First-principles data

With HSE03, we obtain for trigonal GeSn6C in P3m1, #156 (under biaxial strain of +2.4% in the (0001) plane) a DOS within ~0.2 eV of EF of 0.220 states/eV per atom, an E(ε) − E(0) of 10.24 meV per atom and an average in-plane stress (σxx + σyy)/2 (tensile > 0) of 2.272 GPa. Calculations on trigonal Pb3SnS2Te2 in P3m1, #156 (at 6 GPa) with r2SCAN+SOC yield a DOS within ~0.2 eV of EF of 0.381 states/eV per atom. Calculations on In2Al in I4/mcm with r2SCAN+D3(BJ)-ATM yield a DOS within ~0.2 eV of EF of 0.395 states/eV per atom. Calculations on rhombohedral Y3N2 in R-3m, #166 (constrained to the Sc3N2 lattice) with r²SCAN yield a DOS within ~0.2 eV of EF of 0.557 states/eV per atom. With HISS+SOC, we obtain for MoCu2Ag in P4/mmm (on the lattice of MoPt2Ag) a DOS within ~0.2 eV of EF of 0.411 states/eV per atom and an average electron speed at the Fermi level of 4.347 10⁵ m/s. With WC, we obtain for tetragonal BaFe2Si2N in I4/mmm, #139 a DOS within ~0.2 eV of EF of 0.563 states/eV per atom, an electron spin polarization in an energy window around EF of -26.60 % and a maximum local spin moment of 1.365 μ_B. Calculations on monoclinic VNi in P21/m, #11 (uniaxial strain ε = +0.8% along [010]) with r²SCAN yield a DOS within ~0.2 eV of EF of 1.173 states/eV per atom, an average electron speed at the Fermi level of 2.565 10⁵ m/s, an E(ε) − E(0) of 0.754 meV per atom and an axial stress under uniaxial loading (tensile positive) of 2.505 GPa. Calculations on tetragonal TiRh2Ni in P4/mmm, #123 with PBEsol yield a DOS within ~0.2 eV of EF of 0.907 states/eV per atom, an average electron speed at the Fermi level of 3.384 10⁵ m/s, a GH of 128.1 GPa, an E_Hill of 327.1 GPa, a C11 of 373.6 GPa and a C12 of 170.0 GPa. Calculations on tetragonal BaPtZn3 in I4mm, #107 with r2SCAN-L yield a DOS within ~0.2 eV of EF of 0.489 states/eV per atom. With r²SCAN, we obtain for Hf3Al2B4 in R32 (-1.6% uniaxial strain along [1-100]) a DOS within ~0.2 eV of EF of 0.123 states/eV per atom, an E(ε) − E(0) of 2.942 meV per atom and an axial stress under uniaxial loading (tensile positive) of -4.833 GPa. With HSEsol, we obtain for cubic NbCuCo4 in F-43m, #216 a DOS within ~0.2 eV of EF of 0.447 states/eV per atom, an electron spin polarization in an energy window around EF of -26.30 % and a maximum local spin moment of 2.009 μ_B. With r2SCAN-L, we obtain for TaCoGe in P4/nmm (+1.5% uniaxial strain along [001], other dimensions held) a DOS within ~0.2 eV of EF of 0.428 states/eV per atom. With r2SCAN+rVV10, we obtain for cubic Ca2ZrFeO6 in Fm-3m, #225 (constrained to the Ba2ZrFeO6 lattice) a DOS within ~0.2 eV of EF of 0.155 states/eV per atom, an electron spin polarization in an energy window around EF of 100 % and a maximum local spin moment of 3.570 μ_B. With r2SCAN-L, we obtain for Ba2P in Fm-3m a DOS within ~0.2 eV of EF of 0.655 states/eV per atom and an average electron speed at the Fermi level of 3.722 10⁵ m/s. With r²SCAN, we obtain for trigonal SrMgCu2Si2 in P-3m1, #164 a DOS within ~0.2 eV of EF of 0.388 states/eV per atom. With PBEsol, we obtain for hexagonal Zr3Ti3Ge2Si in P-62m, #189 a DOS within ~0.2 eV of EF of 0.618 states/eV per atom, a GH of 85.12 GPa, an E_Hill of 212.9 GPa, a C11 of 257.9 GPa, a C12 of 74.91 GPa and a C13 of 106.0 GPa.